{"formula": "amorphous SiO2 with 4.1 OH per nm²", "case": "etch step (*O)3Si(OH) + HF(g) + H2O(g) → (*O)3SiF + H2O(g) + H2O(g) (HF replacing OH, with H2O as the proton's relay), at a site where one Si atom starts bonded to O at 1.60, O at 1.63, O at 1.64, O at 1.64 Å, 1.45 nm² cell", "xc": "ωB97M-V//r2SCAN+rVV10", "remark": "r2SCAN+rVV10 missed its lab check on barriers; one patch of a glass that a learned potential made; one site of one small amorphous model; the surface is metastable, as it has a lower form", "activation barrier (from the adsorbed state) [eV]": 0.76, "transition-state energy (relative to the separated reactants) [eV]": -0.47, "reverse barrier (from the adsorbed products) [eV]": 0.75, "overall barrier (largest rise from any state to a later one, desorption included) [eV]": 0.90}
{"formula": "(111) surface of silicon with one H atop every top-layer Si atom", "case": "etch step (*Si)3SiH + Br2(g) → (*Si)3SiBr + HBr(g) (Br2 replacing H), 1.15 nm² surface cell", "xc": "RPBE//r2SCAN+rVV10", "remark": "r2SCAN+rVV10 missed its lab check on barriers; a lower path may exist; other bonds change too; the products lie above the transition state; the saddle covers only part of the step", "activation barrier (from the adsorbed state) [eV]": 0.73, "transition-state energy (relative to the separated reactants) [eV]": 0.87}
{"formula": "otherwise H-covered Si(001)-2×1", "case": "reaction I* + H* → HI(g) (recombinative desorption) at the two atoms of one dimer (Ge-I and Ge-H), 2.36 nm² cell", "xc": "HSE06-D3(BJ)//r2SCAN+rVV10", "remark": "r2SCAN+rVV10 missed its lab check on barriers; a lower path may exist; a spin crossing wasn't calculated", "activation barrier [eV]": 2.56, "reverse barrier (from an intermediate) [eV]": 0.35, "overall barrier (largest rise from any state to a later one, desorption included) [eV]": 2.62}
{"formula": "clean TiN(100)", "case": "reaction Mo(cht)(CO)3 → Mo(cht)(CO)2* + CO* (Mo(cht)(CO)3 = tricarbonyl(cycloheptatriene)molybdenum), 1.16 nm² supercell", "xc": "r2SCAN+rVV10", "remark": "this method missed its lab check on barriers; the adsorbed molecule has a nearly broken bond", "activation barrier (from the adsorbed state) [eV]": 1.26}
{"formula": "amorphous Si3N4 with 4.3 NH2 and 4.3 NH per nm²", "case": "reaction aniline → NHPh* + H* (by N-H scission, opening one of the surface's Si-N bonds), 1.16 nm² cell", "xc": "optB88-vdW//r2SCAN+rVV10", "remark": "r2SCAN+rVV10 missed its lab check on barriers; its edge-sharing tetrahedra may be unusually reactive; one patch of a glass that a learned potential made; the adsorbed and transition states count from slightly different forms of the surface; the slab has a lower form", "activation barrier (from the adsorbed state) [eV]": 1.59}